Calculated properties

substitutional Cu on the Si site at the (112)[11̄0] symmetric tilt grain boundary of C11b MoSi₂, solute coverage 1.22 atoms/nm² | r2SCAN (remark: not checked against measurements) | E_seg (best site, relative to the matching site in bulk MoSi₂, negative if bound): -0.68 eV